Calculated properties

NiSi2 (space group Fm-3m), interstitial Sb | PBEsol on r²SCAN geometries (remark: not checked against measurements; it pushes an atom of Si off its site) | Sb defect formation energy (reference: elemental bulk Sb) 5.54 eV
cubic ScAl (space group Pm-3m), point defect Os_Al, rich limits set by the pure elements or spontaneous vacancies, ignoring other compounds | DFT-r2SCAN (remark: not checked against measurements) | solution energy of Os under Sc-rich conditions, relative to bulk Os -1.61 eV | solution energy of Os under Al-rich conditions, relative to bulk Os -0.63 eV